Within PBEsol, W2SiC in Pmm2, no. 25 is found to have a bulk modulus B of 265 GPa.
PbLi2Na2Sb2 in R-3m, no. 166 was studied in PET-MAD-S 1.6+D3(BJ) (machine-learned potential), where its bulk modulus B equals 30 GPa.